1. ScBa2BiO6 (P4/mmm), P4/mmm order with 67% unlike pairs: DFT-r2SCAN (remark: doubtful) calculated E$_{gap}$ 1.2 eV